## monoclinic (P21/c) Hf0.5Zr0.5O2 with Be on 3.12% of the cation sites and compensating vacancies on 1.56% of the O sites, clamped to the polar phase's (111) plane at 0% biaxial strain, in its own lowest orientation, one quasi-random Zr16Hf15BeO63 cell
r²SCAN+rVV10 results
remark: the monoclinic phase is strongly distorted
Bader charge of Be (average): 1.76 e
Bader charge of Hf (average): 2.73 e
Bader charge of Zr (average): 2.69 e
Bader charge of O (average): -1.36 e

## Zn-doped wurtzite BeO with Zn on 8.33% of cation sites, zero stress, one Be44Zn4O48 special quasirandom structure (SQS)
r²SCAN+rVV10 results
Bader charge of Be (average): 1.76 e
Bader charge of Zn (average): 1.29 e
Bader charge of O (average): -1.72 e

## Zn-doped wurtzite BeO with Zn on 33.3% of cation sites, zero stress, one Be32Zn16O48 special quasirandom structure (SQS)
r²SCAN+rVV10 results
Bader charge of Be (average): 1.76 e
Bader charge of Zn (average): 1.29 e
Bader charge of O (average): -1.60 e

## HfO2 (polar orthorhombic Pca2₁) doped with Be on 3.12% of the cation sublattice and charge-balanced by vacancies on 1.56% of O sites, (001) film, biaxial strain ε = -2%, one quasi-random cation arrangement in a Hf31BeO63 cell
r²SCAN+rVV10 results
Bader charge of Be (average): 1.76 e
Bader charge of Hf (average): 2.72 e
Bader charge of O (average): -1.37 e